r2SCAN meta-GGA gives phosphorus incorporated on the sulfur sublattice (next to 2 Cr, 1 Ga and 1 Ti) in orthorhombic Cr2GaS8Ti2 [Imm2, orthorhombic] (1 in 16) a N(E) within ~0.4 eV of E_F of 0.173 states/eV per atom, a spin polarization near E_F of 28.90 %, a total spin moment per cell of 12.74 Bohr magnetons and a largest single-site spin moment (m_max) of 2.798 Bohr magnetons. r2SCAN meta-GGA predicts that a neutral nitrogen vacancy defect (next to 6 Ta) in trigonal C2N2Nb3Ta5 [P3m1, trigonal] (48-atom cell) has a mean radial shift ⟨Δr⟩ of the defect's first neighbours (negative if inward) of -0.007 Å and a maximum host-atom displacement of 0.013 Å.